Computed values

Calculations on a Hf atom (bonded to 4 N, and to O of the surface) of intact adsorbed Hf(NMe2)4 on hydroxylated monoclinic HfO2(-111), with 2.3 terminal OH, 2.3 bridging OH and 2.3 H2O per nm² (coverage 0.76 per nm²) with PBEsol ΔSCF on r2SCAN+rVV10 geometries (remark: its lab check passed, but had no case like this; at best metastable, as a reacted form is lower; a bond of the surface opens; less sure for a transition metal in a compound) yield a Hf 4f7/2 relative binding energy (substrate line set to zero) of -0.62 eV.